First-principles data

[DFT-PBEsol] clean Si(100)-p(2×2) with buckled dimers, band of the Hf-Cl stretch of Cl bonded to Hf (mixed with the motion of the slab's own bonds; the lower in wavenumber of 2 such; one mode per cell) at the reacting site after the step HfCl4 → HfCl3* + Cl*, lateral cell size 1.2 nm² (remark: not checked against measurements; the product may have lower forms; less sure, as it couples to atoms that were held): infrared intensity (per cell, field normal to the surface) = 0.3 km/mol
[PBE0-D3(BJ)//ωB97X-D3(BJ)] gas-phase dissociative ionization e⁻ + Nb(OEt)3 → Nb(OEt)2 + OEt⁺ (rearranged) + 2 e⁻ (remark: not checked against measurements): thermochemical threshold energy at 0 K = 10.20 eV
[DFT-r2SCAN] monolayer NbOI2 in the NbOI2-type structure, energy-minimized from a polar starting model (remark: the same calculation in r2SCAN+rVV10 missed its lab check): polar displacement of the metals along the metal-oxygen chain axis = 0.133 Å
[PBEsol on r²SCAN geometries] cubic As1 In1 (F-43m, cubic), shear displacement of 1/2[110] across the (001) slip plane, interplanar spacing 1.53 Å at the slip plane (remark: not checked against measurements): unstable stacking fault energy (relaxed only along the normal) = 1366 mJ/m²
[DFT-r2SCAN] α-quartz SiO2 (P3221), vacancy of O next to a vacancy of O, charge 0 (remark: the vacancy's electrons may be shared out unevenly): Bader charge of O (mean over 2 atoms 3.5 Å from the defect's centre) = -1.62 e, Bader charge of O (one atom 3.7 Å from the defect's centre) = -1.62 e, Bader charge of Si (one atom 3.7 Å from the defect's centre) = 3.23 e, Bader charge of O (one atom 4.3 Å from the defect's centre) = -1.62 e, Bader charge of Si (one atom 4.7 Å from the defect's centre) = 3.23 e, Bader charge of Si (one atom 4.8 Å from the defect's centre) = 3.23 e
[LAK on r²SCAN geometries] amorphous multicomponent oxide with In, Ga and Zn cations in a mole ratio of 1:3:6, O atom (bonded to 2 Ga and 2 Zn; 3.54 Å from the defect) at interstitial H (charge +1; as a hydroxyl; nearest metals Zn at 2.5 Å, Zn at 2.5 Å, Zn at 2.5 Å, In at 2.6 Å and Zn at 3.1 Å) (remark: such values missed their lab check; a learned potential made the glass): quadrupole coupling C_Q of ¹⁷O = -2.53 MHz
[rev-vdW-DF2] Si2H6 adsorbed on Si-terminated C54-TiSi2(111) (remark: this method missed its lab check; some starts fell apart, so it may be short-lived): adsorption energy (negative if bound) = -0.58 eV, formation energy (against SiH4(g) and H2(g)) = -0.47 eV
[transition-state theory on rev-vdW-DF2//r²SCAN+rVV10] bare Mo(110), reaction Ru(EtCp)2 → C14H17Ru* + H* (by C-H scission; Ru(EtCp)2 = bis(ethylcyclopentadienyl)ruthenium) at a full inhibitor layer of ethanol (bound by EtOH → C2H5O* + ½ H2; 5.9 per nm²), less one molecule per cell,, 1.54 nm² cell, gas at 10 Pa (remark: not checked against measurements; the reference layer relaxed to a lower form; with estimated vibrations): Arrhenius activation energy of the reaction from the adsorbed state (250 °C) = 0.87 eV, log10 of the rate constant of the reaction from the adsorbed state in s⁻¹ (250 °C) = 4.5, log10 of the reverse rate constant in s⁻¹ (250 °C) = 1.9, log10 of the reaction probability per collision (250 °C) = -9.2
[PBEsol ΔSCF on r²SCAN geometries] monoclinic Ga1 In1 O4 Zn1 (P2/m, monoclinic), Sn on the In site next to an In-site vacancy, Ga and Zn ordered in rows, charge -2, on the In site with 6 O at 2.15 to 2.21 Å and the In site with 6 O at 2.17 to 2.23 Å, atom: Sn with 6 O at 1.99 to 2.19 Å, part of the defect (remark: such values missed their lab check, which had only other elements): core-level Sn 3d binding-energy shift (relative to Sn on Ga's site at charge +1) = -1.40 eV
[LAK] O_i in a supercell of amorphous Al2O3 between TaN(001) electrode slabs, interface 1, 2.9 Å on the electrode side, density per area 8.0×10¹³ cm⁻² (remark: one site in one model; the defect moves or rebonds away from this site; includes a wider rearrangement of the stack; another form of the defect shifts it differently; only its sign was checked against measurements): shift of the electron barrier (positive if the effective work function rises) = 0.32 eV
[B2GP-PLYP-D3(BJ)//ωB97X-D3(BJ)] gas-phase dissociative electron attachment e⁻ + HfCp(OMe)2 → HfCp(OMe)⁻ + OCH3 (remark: not checked against measurements; spin-contaminated): thermochemical threshold energy at 0 K = 4.86 eV
[transition-state theory on optB88-vdW//r²SCAN+rVV10] a-Al2O3 slab with 7.2 surface OH per nm², methoxo(methyl)bis(methylcyclopentadienyl)hafnium adsorbed, 2.22 nm² slab cell, gas phase at 10 Pa (remark: not checked against measurements; includes a rearrangement of the surface; one patch of a glass that a learned potential made; the slab has a lower form): log10 of the equilibrium fractional coverage by the intact molecule, ignoring reactions (250 °C) = -5.3
[rev-vdW-DF2] elementary step cyclo[C(C(C)(CH3))CCHC(CH3)(O)CHCH]* + O* -> cyclo[C(C(C)(CH2))CCHC(CH3)(O)CHCH]* + OH* on the Ru(10-11) surface (remark: this method missed its lab check): activation barrier from the separately adsorbed reactants = 1.43 eV
[ωB97M-V//ωB97X-D3(BJ)] gaseous TiCp(OH)⁺, cation of: (cyclopentadienyl)(hydroxo)titanium: ground-state spin multiplicity = 2
[DFT-r2SCAN] cubic Ge (Fd-3m, cubic), under equibiaxial tensile strain in the (100) plane, relaxed along the normal: mean in-plane true stress (at 0.8% biaxial strain) = 1.06 GPa, mean in-plane true stress (at 2% biaxial strain) = 2.54 GPa, mean in-plane true stress (at 4% biaxial strain) = 4.70 GPa, mean in-plane true stress (at 6% biaxial strain) = 6.43 GPa, mean in-plane true stress (at 8% biaxial strain) = 7.86 GPa, mean in-plane true stress (at 10% biaxial strain) = 8.99 GPa
[r²SCAN-D4//PBE0-D3(BJ)] the gas-phase reaction MgEt2 + NH3 → MgEt(NH2) + C2H6 (remark: not checked against measurements): reaction enthalpy at 298 K = -94.6 kJ/mol
[binary-encounter-Bethe (BEB) theory on Hartree-Fock orbitals with an ωB97M-V threshold] gaseous AlMe(OH), name: hydroxo(methyl)aluminium (remark: not checked against measurements): total electron-impact ionization cross section at 50 eV = 7.71 Å², total electron-impact ionization cross section at 70 eV = 8.00 Å², total electron-impact ionization cross section at 100 eV = 7.67 Å², total electron-impact ionization cross section at 200 eV = 5.99 Å², total electron-impact ionization cross section at 500 eV = 3.48 Å², total electron-impact ionization cross section at 1000 eV = 2.10 Å²
[r²SCAN+rVV10] organosilicate glass (SiCOH) with CH2 as a quarter of its bridges (modelled as Si32C16O48H32), one N2 molecule, at one cell's bottleneck, in a ring of 9 Si, 3 C and 6 O atoms, centred 0.67 Å from the nearest atom of the undisturbed glass, closest contact N to H 2.25 Å, at the transition state (remark: the glass is a bond-switching model): Bader charge of the molecule = -0.04 e, bond length in the molecule = 1.112 Å, largest displacement of an atom of the glass = 2.06 Å, strain energy of the glass = 0.66 eV
[r²SCAN+rVV10] TiO2:La,Cl (α-PbO2 structure, 2 La_Ti and 2 Cl_O per cell of 8 f.u.), energetically preferred among sampled configurations, mechanically free (remark: this method missed its lab check; the rutile cell is probably only metastable; the rutile cell is partly reconstructed; the α-PbO2-type cell is partly reconstructed; these methods wrongly put other TiO2 phases below rutile; the α-PbO2-type cell's phonons weren't tested): energy relative to the rutile phase = -154.6 meV per formula unit
[rev-vdW-DF2] CH2C(CH2)NH2 adsorbed on Mo/N-terminated β-Mo2N(001) (remark: this method missed its lab check; the program warned about an electronic state): formation energy (against CH4(g), NH3(g) and H2(g)) = 1.10 eV
[B3LYP-D4/C-PCM with no outer waters] aqueous [Ru(C5H7O2)(OH)(H2O)3]⁺, octahedral, doublet, ligand bound by 2 carbonyl O; ligand, in any protonation state: acetylacetonate: highest harmonic wavenumber = 3800 cm-1
[DFT-HSE06] 4H-SiC, Y on the C site, polytype 4H, site C(k), defect charge +2, unpaired electrons: 1, Y off-site after relaxation (remark: from a small supercell, whose images affect the defect strongly): distance from Y to Si (the nearest Si among the neighbors of Y and of its starting site) = 2.35 Å, stretching force constant between Y and Si (the nearest Si among the neighbors of Y and of its starting site) = 15.2 eV/Å², distance from Y to Si (the 2nd nearest Si among the neighbors of Y and of its starting site) = 2.35 Å, stretching force constant between Y and Si (the 2nd nearest Si among the neighbors of Y and of its starting site) = 18.6 eV/Å², distance from Y to C (the 2 nearest C among the neighbors of Y and of its starting site) = 2.44 Å, stretching force constant between Y and C (the 2 nearest C among the neighbors of Y and of its starting site) = 5.5 eV/Å²
[DFT-PBEsol] hexagonal Ti (P63/mmc, hexagonal): cohesive energy = 5.82 eV/atom; vs lab value: Ti (hcp, P63/mmc): cohesive energy = 468.92 kJ/mol, or 4.86 eV per atom
[r²SCAN-D4//ωB97X-D3(BJ)] CdCl⁺ + Cl + 2e⁻ channel in electron ionization of gaseous CdCl2 (remark: not checked against measurements): thermochemical threshold energy at 0 K = 12.63 eV
[r²SCAN+rVV10] freestanding (-101)-oriented monoclinic ZrO2 (P21/c) thin film with a thickness of 8 cation layers, 2x1 slab supercell without adsorbates (remark: not checked against measurements; the k-mesh can miss a band edge): ionisation energy (mean of both faces) = 6.72 eV, electron affinity (mean of both faces) = 2.38 eV, calculated band gap (counting any surface states) = 4.3 eV
[r²SCAN with semicore states] a-In-Ga-O (cation ratio In:Ga = 1:2), O atom (bonded to 2 In and 2 Ga at 1.86 to 2.56 Å), non-defective cell, melt-quench realization 1 (remark: such values missed their lab check; a learned potential made the glass): quadrupole coupling C_Q of ¹⁷O = 3.68 MHz
[DFT-r2SCAN] ZrO2 in the polar orthorhombic Pca2_1 structure with La replacing 6.25% and Si replacing 3.12% of the cations, charge-balanced by vacancies on 1.56% of the O sites, zero external stress, one Zr29La2SiO63 SQS supercell, one domain, index 1 for the long axis and 3 for the polar axis, pointing along P relative to fluorite (remark: not checked against measurements; the polar phase is strongly distorted; uncertain, as one strain is very soft): piezoelectric constant d33 = -7.3 pm/V, piezoelectric constant d31 = -90.4 pm/V, piezoelectric constant d32 = -35.6 pm/V, piezoelectric constant d15 = 593.1 pm/V, piezoelectric constant d24 = 722.5 pm/V
[PBE0-D3(BJ)//ωB97X-D3(BJ)] gaseous AlCl2(dmp), name: dichloro(3-dimethylaminopropyl)aluminium (remark: not checked against measurements): vertical ionization energy = 9.21 eV, adiabatic ionization energy = 8.21 eV
[transition-state theory on r²SCAN+rVV10] single adatom of Al at a step of type A (square microfacet) on Cu(111) (remark: this method missed its lab check on barriers): rate per path of hopping along the step's foot (25 °C) = 9.3e+06 s⁻¹, rate per path of hopping along the step's foot (100 °C) = 1.3e+08 s⁻¹, rate per path of hopping along the step's foot (250 °C) = 2.8e+09 s⁻¹, rate per path of hopping along the step's foot (400 °C) = 1.5e+10 s⁻¹
[DFT-r2SCAN] monoclinic ordered Ga0.125Al0.875N (Cm, monoclinic), As on the Ga site, ordered phase of the alloy: distance from the As atom to its nearest neighbour, N (charge 0) = 1.93 Å, displacement of the As atom from the lattice site (charge 0) = 0.00 Å, distance from the As atom to its nearest neighbour, N (charge -1) = 1.95 Å, displacement of the As atom from the lattice site (charge -1) = 0.37 Å, distance from the As atom to its nearest neighbour, N (charge -2) = 2.00 Å, displacement of the As atom from the lattice site (charge -2) = 0.54 Å
[HISS] near-interfacial V_O in an amorphous HfO2/InGa3Zn2O8 bilayer, both layers amorphous, at a depth of 4.2 Å in amorphous HfO2 from interface 2, 3-fold coordinated by Hf (remark: one site in one model; shallow levels aren't counted; a lower structure may be missing): stable charge across the gap of amorphous InGa3Zn2O8 = 2 e
[PBEsol on HSE06 geometries] beta-Ga2O3 (C2/m, monoclinic), Cu on the Ga site, charge -1, spin 1/2, on the Ga site with 6 O at a mean 2.00 Å, about C1 symmetry, nucleus: O with 3 Ga at 1.84 to 2.02 Å and 1 Cu at 2.21 Å, 2.21 Å from the atom with the most spin: isotropic ¹⁷O hyperfine coupling a = -11.2 MHz, axial ¹⁷O hyperfine coupling b (A∥ = a + 2b) = -5.92 MHz, net spin on the atom (in its Voronoi cell) = 0.032 electrons